Calculated properties

compound; system; method; remark; result
cyclo[C(CHCH3)CCHCHCH]* → cyclo[C(CHCH3)CCCHCH]* + H* on the Si-terminated (111) surface of NiSi2; -; r2SCAN+rVV10//rev-vdW-DF2; not checked against measurements; reaction energy for separately adsorbed reactants and products 0.33 eV
Si-I; substitutional gold (AuSi), total spin moment of 2 μB in the +1 charge state and 1 μB in the 0 charge state; HSE06 hybrid DFT; "the spin is unsure; such values missed their lab check"; "relaxation energy in charge state +1, from the equilibrium geometry of charge state 0 0.14 eV; Huang-Rhys parameter for charge state +1, from the relaxed geometry of charge state 0 8.1; effective phonon energy ħΩ in charge state +1, along the +1/0 configuration coordinate 17 meV; relaxation energy in charge state 0, from the equilibrium geometry of charge state +1 0.09 eV; Huang-Rhys parameter for charge state 0, from the relaxed geometry of charge state +1 5.3; effective phonon energy ħΩ in charge state 0, along the +1/0 configuration coordinate 17 meV"